- a-Ga-Zn-O (cation ratio Ga:Zn = 1:2), O atom (bonded to 2 Ga and 2 Zn; 2.83 Å from the defect) at interstitial H (charge +1; as a hydroxyl; nearest metals Ga at 2.2 Å, Ga at 2.4 Å, Zn at 2.5 Å, Zn at 2.7 Å and Zn at 2.9 Å): r²SCAN (remark: such values missed their lab check; a learned potential made the glass) quadrupole coupling C_Q of ¹⁷O 2.24 MHz, field-gradient asymmetry η 0.63
- orthorhombic (Pca2_1) HfO$_{2}$(111) ferroelectric capacitor with Ru(0001) electrodes at zero bias, 6 cation planes thick, hcp Ru strained to fit the film, abrupt single-domain model, polarization counted from cubic fluorite, with 1/2 O removed for each outermost cation at its top interface, polarized away from the top interface: TASK on r²SCAN+rVV10 geometries (remark: the same calculation in HSE06 missed its lab check) electron barrier (interface that the polarization points away from) 2.41 eV, electron barrier (interface that the polarization points toward) 2.83 eV, hole barrier (interface that the polarization points away from) 3.41 eV, hole barrier (interface that the polarization points toward) 2.99 eV
- monoclinic hafnium oxide, Al$_\text{Hf}$–Nb$_\text{Hf}$ complex, most stable configuration of each charge state: HSE (remark: the pair may not be bound; the supercell may bias an open shell's anisotropy; not checked against measurements) change in formation energy at a hydrostatic volume change of -1.5% (charge -2, Fermi level at the valence band top) -20 meV, change in formation energy at a hydrostatic volume change of +1.5% (charge -2, Fermi level at the valence band top) 58 meV, change in formation energy at -2% biaxial strain in the (001) plane (charge -2, Fermi level at the valence band top) -180 meV, change in formation energy at +2% biaxial strain in the (001) plane (charge -2, Fermi level at the valence band top) 161 meV, change in formation energy at -1% strain under uniaxial stress along [100] (charge -2, Fermi level at the valence band top) 74 meV, change in formation energy at +1% strain under uniaxial stress along [100] (charge -2, Fermi level at the valence band top) -66 meV
- Ru(acac)(CO)2 adsorbed on Al/Ru-terminated RuAl(110), acac: acetylacetonate: rev-vdW-DF2 longest C-O bond length within the adsorbate 1.34 Å, longest Ru-C bond length within the adsorbate 2.04 Å
- F-43m 3C-SiC with V impurities filling 3.12% of the Si sites (N_V = 1.5×10²¹ cm⁻³), neutral impurities periodically arranged on sites of -42m symmetry, undoped crystal's r2SCAN cell dimensions, no spin-orbit interaction: TASK on r²SCAN geometries (remark: not checked against measurements; another form is close in energy, and other methods may prefer it) band velocity relative to the undoped band's (corrected for the array's band folding, conduction band, at the level that one electron per dopant would reach) 0.80, spectral weight kept by the unfolded band (conduction band, at the level that one electron per dopant would reach) 72 %, share of the band on V (conduction band, at the level that one electron per dopant would reach) 29 %, share of the band on the replaced atom before doping (conduction band, at the level that one electron per dopant would reach) 2.3 %
- gaseous CoCp(vtms)⁺, quartet, cation of: (cyclopentadienyl)(vinyltrimethylsilane)cobalt: B2GP-PLYP-D3(BJ)//ωB97X-D3(BJ) (remark: a ground state's spin is unsure) electronic energy of the doublet relative to the quartet -0.04 eV
- Si absorbed interstitially beneath the Al-terminated (110) surface of γ-phase TiAl, indices of the four-atom cell, 1.5 Si atoms/nm², most stable site up to 2.15 Å deep: BEEF-vdW on rescaled rev-vdW-DF2 geometries (remark: the same calculation in rev-vdW-DF2 missed its lab check on pure metals; a whole plane shifted sideways, so it may depend on the slab's size; metastable, as a structure with a displaced host atom lies over 1 eV lower) absorption energy (Si taken from solid Si, negative if exothermic) 2.03 eV
- single Ni adatom at an A step (with a square microfacet) of Au(111): transition-state theory on PBEsol with r²SCAN+rVV10's prefactor (remark: the same calculation in r2SCAN+rVV10 missed its lab check on barriers; the prefactor is assumed, and may be tenfold off) rate per path of descending the step by exchange (25 °C) 8.5e+09 s⁻¹, rate per path of descending the step by exchange (100 °C) 2.5e+10 s⁻¹, rate per path of descending the step by exchange (250 °C) 8.4e+10 s⁻¹